Ta3Cu2 in I4/mmm by EAM (force field) -> bulk modulus 127 GPa
cubic antiperovskite Mg₃NSb by PET-OMAD-S (machine-learned potential) -> bulk modulus 84 GPa
ordered Hf₀.₂₅Zr₀.₇₅Cl₂ in R3m by rVV10 -> bulk modulus 41 GPa
Au₂AgSi in R3̄m by DFT-PBEsol -> bulk modulus 129 GPa